DFT results

Compound, Symmetry, Theory, Remark, Result
Ag₂Hg₂P₂Se₅S₃, "P1, No. 1", PET-OMAD-S+D3(BJ) (machine-learned potential), -, shear modulus (Hill average) 18.65 GPa; Young's modulus (Hill average) 49.22 GPa; highest zone-centre vibration of the computed cell 518.4 cm⁻¹; energy of mixing from AgHgPS4 and AgHgPSe4 in the Pc structure 2.976 meV/atom; Poisson's ratio (Hill average) 0.320; longitudinal speed of sound in a polycrystal 3.313 km/s
ZrMnAu₄, "C2/m, No. 12", SevenNet-l3i5 (machine-learned potential), -, shear modulus (Hill average) 22.42 GPa; Young's modulus (Hill average) 63.42 GPa; Poisson's ratio (Hill average) 0.414; longitudinal speed of sound in a polycrystal 3.307 km/s; transverse speed of sound in a polycrystal 1.264 km/s; elastic Debye temperature 161.6 K
ZnHgC₄N₄Se₃S, "P1, No. 1", MACE-MPA-0 (machine-learned potential), doubtful: it relaxed to a cell whose proportions differ from the given one's by over 8%, shear modulus (Hill average) 2.79 GPa; Young's modulus (Hill average) 7.47 GPa; Poisson's ratio (Hill average) 0.341; longitudinal speed of sound in a polycrystal 1.951 km/s; transverse speed of sound in a polycrystal 0.958 km/s; elastic Debye temperature 109.6 K
Hf₄ZnCu, "P4/mmm, No. 123", SevenNet-0 (machine-learned potential), -, shear modulus (Hill average) 17.38 GPa; Young's modulus (Hill average) 49.43 GPa; elastic constant C11 126.0 GPa; elastic constant C12 110.0 GPa; elastic constant C13 93.92 GPa; elastic constant C33 113.5 GPa
BeHg4S5, I-4, PET-OMAD-S+D3(BJ) (machine-learned potential), -, shear modulus (Hill average) 19.93 GPa; Young's modulus (Hill average) 54.57 GPa; elastic constant C11 89.00 GPa; elastic constant C12 55.18 GPa; elastic constant C13 62.35 GPa; elastic constant C33 87.24 GPa
Au₆InSn, "P-6m2, No. 187", MACE-MPA-0 (machine-learned potential), -, shear modulus (Hill average) 9.37 GPa; Young's modulus (Hill average) 27.21 GPa; elastic constant C11 127.8 GPa; elastic constant C12 101.1 GPa; elastic constant C13 89.56 GPa; elastic constant C33 88.63 GPa
Sn2TaNbO7, Cm, SevenNet-l3i5 (machine-learned potential), -, shear modulus (Hill average) 35.52 GPa; Young's modulus (Hill average) 92.05 GPa; highest zone-centre vibration of the computed cell 763.1 cm⁻¹; energy of mixing from Sn2Nb2O7 and Sn2Ta2O7 in the C2/m structure 0.541 meV/atom; Poisson's ratio (Hill average) 0.296; longitudinal speed of sound in a polycrystal 4.294 km/s
V₆RhSi, "Pm-3, No. 200", PET-OMat-S (machine-learned potential), -, shear modulus (Hill average) 90.74 GPa; Young's modulus (Hill average) 236.0 GPa; elastic constant C11 354.3 GPa; elastic constant C12 118.4 GPa; elastic constant C44 76.06 GPa; Poisson's ratio (Hill average) 0.300
ScZr3O, Pm-3m, MACE-MPA-0 (machine-learned potential), -, shear modulus (Hill average) 57.51 GPa; Young's modulus (Hill average) 146.1 GPa; elastic constant C11 154.0 GPa; elastic constant C12 81.63 GPa; elastic constant C44 78.48 GPa; Poisson's ratio (Hill average) 0.270
Cd₂Sn₂BiAs₃, "C2, No. 5", r2SCAN meta-GGA, -, shear modulus (Hill average) 21.65 GPa; Young's modulus (Hill average) 56.51 GPa; Poisson's ratio (Hill average) 0.305; longitudinal speed of sound in a polycrystal 3.561 km/s; transverse speed of sound in a polycrystal 1.885 km/s; elastic Debye temperature 200.7 K
SrPdF₆, "R-3m, No. 166", PET-MAD-S 1.6+D3(BJ) (machine-learned potential), -, shear modulus (Hill average) 26.51 GPa; Young's modulus (Hill average) 70.39 GPa; elastic constant C11 88.23 GPa; elastic constant C12 57.70 GPa; elastic constant C13 43.27 GPa; elastic constant C33 158.1 GPa
Al2SbBi, P-4m2, DFT (PBEsol), -, shear modulus (Hill average) 25.76 GPa; Young's modulus (Hill average) 65.63 GPa; elastic constant C11 87.83 GPa; elastic constant C12 20.76 GPa; elastic constant C13 36.52 GPa
MgCd₂Zn₃Te₆, "Pmm2, No. 25", PET-OMAD-S+D3(BJ) (machine-learned potential), -, shear modulus (Hill average) 17.00 GPa; Young's modulus (Hill average) 45.62 GPa; Poisson's ratio (Hill average) 0.342; longitudinal speed of sound in a polycrystal 3.544 km/s; transverse speed of sound in a polycrystal 1.736 km/s; elastic Debye temperature 187.4 K
HfPtSi, "F-43m, No. 216", PET-MAD-S 1.6+D3(BJ) (machine-learned potential), -, shear modulus (Hill average) 69.15 GPa; Young's modulus (Hill average) 183.6 GPa; elastic constant C11 250.8 GPa; elastic constant C12 140.8 GPa; elastic constant C44 80.60 GPa; Poisson's ratio (Hill average) 0.328
Cs₂ThSnS₄, "P2/m, No. 10", PET-MAD-S 1.6 (machine-learned potential), -, shear modulus (Hill average) 22.37 GPa; Young's modulus (Hill average) 55.52 GPa; Poisson's ratio (Hill average) 0.241; longitudinal speed of sound in a polycrystal 3.660 km/s; transverse speed of sound in a polycrystal 2.139 km/s; elastic Debye temperature 223.3 K
Zr₂GaSi₂, "C2/c, No. 15", PET-OMat-S (machine-learned potential), -, shear modulus (Hill average) 48.17 GPa; Young's modulus (Hill average) 127.2 GPa; Poisson's ratio (Hill average) 0.320; longitudinal speed of sound in a polycrystal 5.535 km/s; transverse speed of sound in a polycrystal 2.848 km/s; elastic Debye temperature 367.6 K